Simulation summary

gas-phase elimination of an atomic fluorine anion from PFCl⁻ to leave PCl by ωB97M-V//ωB97X-D3(BJ) (remark: not checked against measurements) -> ΔE_diss(0 K) 2.81 eV